polar orthorhombic (Pca21) HfO2 with uncompensated vacancies on 1.56% of the O sites, (001) film at +2% biaxial strain, Hf32O63 cell, single domain, axis 1 the long one and 3 along the polarization as counted from fluorite / DFT (PBEsol) (remark: not checked against measurements) / e33 -2.07 C/m2 / e31 -2.60 C/m2 / e32 -1.69 C/m2 / e15 -0.51 C/m2 / e24 0.51 C/m2
Pca2₁ Hf0.5Zr0.5O2 with Sc on 6.25% and W on 3.12% of the cation sites, no applied stress, random alloy modelled by one Zr15Hf14Sc2WO64 SQS, single-domain, axis convention: 1 the longest axis, 3 parallel to P on the fluorite-referenced branch / DFT (PBEsol) (remark: not checked against measurements) / e33 -1.50 C/m2 / e31 -1.85 C/m2 / e32 -1.66 C/m2 / e15 -0.30 C/m2 / e24 0.70 C/m2
Pca2₁ ZrO2 with Ba on 6.25% and W on 6.25% of the cation sites, no applied stress, random alloy modelled by one Zr28Ba2W2O64 SQS, single-domain, axis convention: 1 the longest axis, 3 parallel to P on the fluorite-referenced branch / r²SCAN+rVV10 (remark: not checked against measurements; functionals disagree widely) / e33 -3.57 C/m2
wurtzite-structure GaN with 25% of its cation sites occupied by Sb, single-domain, fully relaxed Ga36Sb12N48 supercell, one special quasi-random structure / r2SCAN meta-GGA (remark: not checked against measurements; functionals disagree widely) / e33 -0.31 C/m2
(Ca, Ti)-codoped w-AlN with Ca on 8.33% and Ti on 8.33% of cation sites, (0001) film, equibiaxial strain +1%, one SQS realization (Al40Ca4Ti4N48), single polarization domain / r²SCAN+rVV10 (remark: not checked against measurements) / e33 1.91 C/m2 / e31 -0.50 C/m2 / e15 -0.25 C/m2 / piezoelectric modulus e31,f of a laterally clamped film -1.31 C/m2
(Ca, Ta)-codoped w-AlN with Ca on 4.17% and Ta on 2.08% of cation sites, single-domain, fully relaxed Al45Ca2TaN48 supercell, one special quasi-random structure / DFT (PBEsol) (remark: not checked against measurements) / e33 1.68 C/m2 / e31 -0.64 C/m2 / e15 -0.35 C/m2 / piezoelectric modulus e31,f of a laterally clamped film -1.25 C/m2
Gd-substituted polar orthorhombic HfO2 with Gd on 6.25% of cation sites and 1.56% of the O sites vacant to compensate it, Hf30Gd2O63 SQS (one configuration), (001) film, in-plane strain -1% biaxial, single domain, long axis labelled 1, polarization axis labelled 3 with its sense taken from the fluorite parent / DFT (PBEsol) (remark: not checked against measurements) / e33 -1.07 C/m2 / e31 -0.98 C/m2 / e32 -1.37 C/m2 / e15 -0.08 C/m2 / e24 0.72 C/m2
wurtzite-structure GaN with 8.33% of its cation sites occupied by Y, (0001) film, equibiaxial strain 0%, one SQS realization (Ga44Y4N48), single polarization domain / DFT-LDA (remark: not checked against measurements) / e33 1.18 C/m2 / e31 -0.54 C/m2 / e15 -0.33 C/m2 / piezoelectric modulus e31,f of a laterally clamped film -0.94 C/m2
(Zn, Zr)-codoped w-AlN with Zn on 16.7% and Zr on 16.7% of cation sites, (0001) film, equibiaxial strain -2%, one SQS realization (Al32Zn8Zr8N48), single polarization domain / r2SCAN meta-GGA (remark: not checked against measurements) / e33 1.53 C/m2 / e31 -0.75 C/m2 / e15 -0.47 C/m2 / piezoelectric modulus e31,f of a laterally clamped film -1.36 C/m2
Sc-doped polar orthorhombic (Pca2_1) HfO2 with Sc on 6.25% of cation sites, compensating vacancies on 1.56% and uncompensated vacancies on 1.56% of the O sites, no applied stress, random alloy modelled by one Hf30Sc2O62 SQS, single-domain, axis convention: 1 the longest axis, 3 parallel to P on the fluorite-referenced branch / HSE06 hybrid DFT (remark: not checked against measurements) / e33 -1.22 C/m2 / e31 -1.54 C/m2 / e32 -1.22 C/m2 / e15 -0.25 C/m2 / e24 0.55 C/m2
(Mg, Ti)-codoped w-AlN with Mg on 25% and Ti on 25% of cation sites, single-domain, fully relaxed Al24Mg12Ti12N48 supercell, one special quasi-random structure / HSE06 hybrid DFT (remark: not checked against measurements) / e33 2.01 C/m2 / e31 -0.54 C/m2 / e15 -0.18 C/m2 / piezoelectric modulus e31,f of a laterally clamped film -1.70 C/m2
polar orthorhombic (Pca21) HfO2 with Sc on 12.5% of the cation sites and compensating vacancies on 3.12% of the O sites, (001) film at +2% biaxial strain, one quasi-random Hf28Sc4O62 cell, single domain, axis 1 the long one and 3 along the polarization as counted from fluorite / r²SCAN+rVV10 (remark: not checked against measurements) / e33 -1.51 C/m2 / e31 -2.25 C/m2 / e32 -1.42 C/m2 / e15 -0.30 C/m2 / e24 0.45 C/m2
polar orthorhombic (Pca21) Hf0.5Zr0.5O2 with C on 3.12% of the cation sites, no applied stress, random alloy modelled by one Zr16Hf15CO64 SQS, single-domain, axis convention: 1 the longest axis, 3 parallel to P on the fluorite-referenced branch / DFT-LDA (remark: not checked against measurements) / e33 -1.26 C/m2 / e31 -1.06 C/m2 / e32 -1.29 C/m2 / e15 -0.15 C/m2 / e24 0.61 C/m2
polar orthorhombic (Pca21) HfO2 with Gd on 12.5% of the cation sites and compensating vacancies on 3.12% of the O sites, stress-free, one quasi-random Hf28Gd4O62 cell, single domain, axis 1 the long one and 3 along the polarization as counted from fluorite / DFT (PBEsol) (remark: not checked against measurements) / e33 -0.71 C/m2 / e31 -0.08 C/m2 / e32 -1.02 C/m2 / e15 0.25 C/m2 / e24 0.69 C/m2
Ca-substituted polar orthorhombic ZrO2 with Ca on 3.12% of cation sites and 1.56% of the O sites vacant to compensate it, Zr31CaO63 SQS (one configuration), (111) film, in-plane strain -1% biaxial, single domain, long axis labelled 1, polarization axis labelled 3 with its sense taken from the fluorite parent / r²SCAN+rVV10 (remark: not checked against measurements) / e33 -1.74 C/m2 / e31 -1.15 C/m2 / e32 -1.93 C/m2 / e15 -0.16 C/m2 / e24 0.69 C/m2
Pca2₁ ZrO2 with La on 6.25% and Nb on 6.25% of the cation sites, Zr28La2Nb2O64 SQS (one configuration), (001) film, in-plane strain 0% biaxial, single domain, long axis labelled 1, polarization axis labelled 3 with its sense taken from the fluorite parent / DFT (PBEsol) (remark: not checked against measurements) / e33 -1.81 C/m2 / e31 -1.90 C/m2 / e32 -1.80 C/m2 / e15 -0.29 C/m2 / e24 0.86 C/m2
Gd-substituted polar orthorhombic ZrO2 with Gd on 6.25% of cation sites and 1.56% of the O sites vacant to compensate it, no applied stress, random alloy modelled by one Zr30Gd2O63 SQS, single-domain, axis convention: 1 the longest axis, 3 parallel to P on the fluorite-referenced branch / DFT (PBEsol) (remark: not checked against measurements) / e33 -1.13 C/m2 / e31 -0.69 C/m2 / e32 -1.52 C/m2 / e15 -0.05 C/m2 / e24 0.87 C/m2
polar orthorhombic (Pca21) Hf0.5Zr0.5O2 with S on 6.25% of the anion sites, no applied stress, random alloy modelled by one Hf16Zr16O60S4 SQS, single-domain, axis convention: 1 the longest axis, 3 parallel to P on the fluorite-referenced branch / HSE06 hybrid DFT (remark: not checked against measurements) / e33 -1.53 C/m2 / e31 -1.40 C/m2 / e32 -1.50 C/m2 / e15 -0.16 C/m2 / e24 0.66 C/m2
wurtzite-structure GaN with 50% of its cation sites occupied by Sc, (0001) film, equibiaxial strain -1%, one SQS realization (Ga24Sc24N48), single polarization domain / DFT-LDA (remark: not checked against measurements) / e33 2.52 C/m2 / e31 -0.66 C/m2 / e15 -0.25 C/m2 / piezoelectric modulus e31,f of a laterally clamped film -2.82 C/m2
Eu-substituted polar orthorhombic Hf0.5Zr0.5O2 with Eu on 18.8% of cation sites and 4.69% of the O sites vacant to compensate it, no applied stress, random alloy modelled by one Hf13Zr13Eu6O61 SQS, single-domain, axis convention: 1 the longest axis, 3 parallel to P on the fluorite-referenced branch / HSE06 hybrid DFT (remark: not checked against measurements; the polar phase is strongly distorted; a more distorted form of the stress-free polar phase is lower) / e33 -0.46 C/m2 / e31 -0.22 C/m2 / e32 -0.46 C/m2 / e15 -0.02 C/m2 / e24 0.56 C/m2
wurtzite AlN with Zn on 16.7% of the cation sites and Hf on 16.7% of the cation sites, (0001) film at 0% biaxial strain, one quasi-random Al32Zn8Hf8N48 cell, single domain / DFT-LDA (remark: not checked against measurements) / e33 2.32 C/m2 / e31 -0.72 C/m2 / e15 -0.34 C/m2 / piezoelectric modulus e31,f of a laterally clamped film -1.91 C/m2
polar orthorhombic (Pca21) ZrO2 with Pb on 9.38% of the cation sites and compensating vacancies on 4.69% of the O sites, stress-free, one quasi-random Zr29Pb3O61 cell, single domain, axis 1 the long one and 3 along the polarization as counted from fluorite / HSE06 hybrid DFT (remark: not checked against measurements) / e33 -1.71 C/m2 / e31 -1.71 C/m2 / e32 -2.81 C/m2 / e15 -0.46 C/m2 / e24 0.50 C/m2
wz-AlN:B (8.33 at.% of cations) with B in unbroken [0001] columns, σ = 0, Al44B4N48 supercell, monodomain / DFT (PBEsol) (remark: not checked against measurements) / e33 1.60 C/m2 / e31 -0.61 C/m2 / e15 -0.29 C/m2 / piezoelectric modulus e31,f of a laterally clamped film -1.11 C/m2
(Mg, Sn)-codoped w-GaN with Mg on 25% and Sn on 25% of cation sites, single-domain, fully relaxed Ga24Mg12Sn12N48 supercell, one special quasi-random structure / r2SCAN meta-GGA (remark: not checked against measurements) / e33 1.14 C/m2 / e31 -0.50 C/m2 / e15 -0.33 C/m2 / piezoelectric modulus e31,f of a laterally clamped film -0.85 C/m2